- tantalum(V) oxide (Ta<sub>2</sub>O<sub>5</sub>) (No. 59): GGA-PBEsol calculated bandgap energy 2.08 eV [measured: Ta2O5 (phase not stated): band gap = 4.0 eV (n-type)]